TeCl4 (C2/c): theory against experiment

### Density
| source | value | notes |
|---|---|---|
| r2SCAN+rVV10 | 3.07 g/cm³ | calculated |
| experiment | 3 g/cm³ | 298 K |
| experiment | 2.95 g/cm³ | - |